Simulation summary

At the HSE06 level, a 2D sheet of Hf2PtSe4Te2 (remark: doubtful) shows a CBM depth below vacuum of 4.44 eV.
At the MACE-MPA-0 (machine-learned potential) level, ScFeSi [I4/mmm] shows a Voigt–Reuss–Hill shear modulus of 51.46 GPa, a polycrystalline Young's modulus (Hill) of 132.0 GPa, an elastic tensor component C11 of 163.3 GPa, an elastic tensor component C12 of 56.56 GPa, an elastic tensor component C13 of 82.98 GPa and an elastic tensor component C33 of 138.0 GPa.